Simulation summary

r2SCAN gives an O atom (bonded to 1 In and 2 Ga; 2.29 Å from the defect) at an O vacancy holding two H (charge +2; as one H on metal and a hydroxyl; the missing O was bonded to 1 In, 1 Ga and 1 Zn; nearest metals Zn at 1.9 Å, In at 2.1 Å, Ga at 2.7 Å, Zn at 3.4 Å and Zn at 3.4 Å) in amorphous InGaZnO4 of low density (5.53 g/cm³) (remark: such values missed their lab check; a learned potential made the glass) a quadrupole coupling C_Q of ¹⁷O of 5.18 MHz and a field-gradient asymmetry η of 0.34.